DFT results

the reaction Ru(CH2C(CH)CH2)(CO)3* → Ru(CO)3* + CH2C(CH)CH2* on Ru(10-15) was studied in rev-vdW-DF2 (remark: the barrier may be too low, as DFT didn't follow the whole path), where its Ru–C distance in the transition state, breaking bond equals 2.71 angstrom, its absolute value of the transition-state imaginary frequency, frozen slab equals 117 cm-1, its net charge on the adsorbate at the saddle point (Bader partitioning) equals -1.38 e and its ΔE_ZPE‡ for the forward reaction equals -0.07 eV.